Within r2SCAN, calcium cobalt arsenide (CaCo2As2) (space group No. 129) is found to have a nearest neighbours (Co–As) of 2.32 Å and a nearest neighbours (Ca–As) of 3.10 Å. Within r2SCAN, cesium lithium ruthenium hydride (Cs2LiRuH6) (space group No. 164) is found to have a nearest neighbours (Ru–H) of 1.73 Å, a nearest neighbours (Li–H) of 2.01 Å and a nearest neighbours (Cs–H) of 3.19 Å. Within r²SCAN+rVV10, barium platinum arsenide (Ba12Pt5As) (space group No. 12) is found to have a nearest neighbours (Ba–Pt) of 3.12 Å and a nearest neighbours (Ba–As) of 3.19 Å. the Pa-Co-Ni compound PaCo2Ni (space group No. 123) was studied in r2SCAN, where its nearest neighbours (Co–Ni) equals 2.66 Å and its nearest neighbours (Pa–Co) equals 2.66 Å. GaPSe2S2 (space group No. 16) was studied in r²SCAN+rVV10, where its nearest neighbours (P–S) equals 2.07 Å, its nearest neighbours (P–Se) equals 2.22 Å, its nearest neighbours (Ga–S) equals 2.27 Å and its nearest neighbours (Ga–Se) equals 2.40 Å. the Ho-Fe-Ga compound Ho2FeGa8 (space group No. 123) was studied in r2SCAN, where its nearest neighbours (Fe–Ga) equals 2.47 Å, its nearest neighbours (Ga–Ga) equals 2.61 Å and its nearest neighbours (Ho–Ga) equals 2.97 Å. Within r2SCAN, Y3TiGa12 (space group P4/mmm) is found to have a nearest neighbours (Ga–Ga) of 2.81 Å, a nearest neighbours (Ti–Ga) of 2.81 Å and a nearest neighbours (Y–Ga) of 2.95 Å. the Ag-Ga-Sn compound Ag12GaSn3 (space group No. 123) was studied in r2SCAN, where its nearest neighbours (Ag–Ag) equals 2.86 Å, its nearest neighbours (Ag–Ga) equals 2.86 Å and its nearest neighbours (Ag–Sn) equals 2.97 Å. Re2OF8 (space group C2/m) was studied in r²SCAN+rVV10, where its nearest neighbours (Re–F) equals 1.83 Å and its nearest neighbours (Re–O) equals 1.84 Å. tantalum vanadium boride (TaVB3) (space group No. 63) was studied in r2SCAN, where its nearest neighbours (B–B) equals 1.77 Å, its nearest neighbours (V–B) equals 2.23 Å and its nearest neighbours (Ta–B) equals 2.39 Å. RuBaAsF (space group No. 129) was studied in r2SCAN, where its nearest neighbours (Ru–As) equals 2.44 Å and its nearest neighbours (Ba–F) equals 2.62 Å. Within r2SCAN, the Rh-Pd-Pt compound Rh3PdPt3 (space group No. 148) is found to have a nearest neighbours (Rh–Rh) of 2.68 Å, a nearest neighbours (Rh–Pt) of 2.71 Å and a nearest neighbours (Rh–Pd) of 2.72 Å. Within r²SCAN+rVV10, TmO2H2Cl (space group No. 62) is found to have a nearest neighbours (O–H) of 0.97 Å, a nearest neighbours (Tm–O) of 2.27 Å and a nearest neighbours (H–Cl) of 2.44 Å. Within r²SCAN+U, rubidium cobalt osmium oxide (RbCoOs2O8) (space group No. 12) is found to have a nearest neighbours (Os–O) of 1.74 Å, a nearest neighbours (Co–O) of 2.01 Å and a nearest neighbours (Rb–O) of 2.91 Å. Within r2SCAN, zirconium sulfide (Zr5S8) (space group No. 12) is found to have a nearest neighbours (Zr–S) of 2.53 Å. Within r2SCAN, the Zr-Pd-Sn compound Zr4PdSn (space group No. 124) is found to have a nearest neighbours (Pd–Pd) of 2.81 Å, a nearest neighbours (Sn–Sn) of 2.81 Å and a nearest neighbours (Zr–Pd) of 2.86 Å. AcRh2Al5 (space group Immm) was studied in r2SCAN, where its nearest neighbours (Rh–Al) equals 2.36 Å and its nearest neighbours (Ac–Rh) equals 3.36 Å. BeICl (space group No. 12) was studied in r²SCAN+rVV10, where its nearest neighbours (Be–Cl) equals 2.03 Å and its nearest neighbours (Be–I) equals 2.42 Å. Within r2SCAN, the Ba-Sr-Zn-Sn compound BaSrZn2Sn2 (space group No. 164) is found to have a nearest neighbours (Zn–Sn) of 2.69 Å, a nearest neighbours (Sr–Zn) of 3.49 Å and a nearest neighbours (Ba–Sn) of 3.66 Å. zirconium manganese boride (ZrMnB4) (space group No. 55) was studied in r2SCAN, where its nearest neighbours (B–B) equals 1.71 Å, its nearest neighbours (Mn–B) equals 2.19 Å and its nearest neighbours (Zr–B) equals 2.50 Å. Within r²SCAN+rVV10, C32H16GeI4N8 (space group P-1) is found to have a nearest neighbours (C–H) of 1.08 Å, a nearest neighbours (C–N) of 1.31 Å, a nearest neighbours (C–C) of 1.39 Å, a nearest neighbours (Ge–N) of 1.95 Å, a nearest neighbours (Ge–I) of 2.76 Å and a nearest neighbours (I–I) of 2.80 Å. CaAg4In8 (space group I4/mmm) was studied in r2SCAN, where its nearest neighbours (Ag–In) equals 2.93 Å and its nearest neighbours (Ca–In) equals 3.46 Å. Within r²SCAN+U, NiMoO4·H2O (space group No. 15) is found to have a nearest neighbours (O–H) of 0.99 Å, a nearest neighbours (Mo–O) of 1.76 Å and a nearest neighbours (Ni–O) of 1.99 Å. Within r2SCAN, rhodium zinc carbide (Rh3ZnC) (space group No. 221) is found to have a nearest neighbours (Rh–C) of 2.00 Å and a nearest neighbours (Rh–Zn) of 2.83 Å.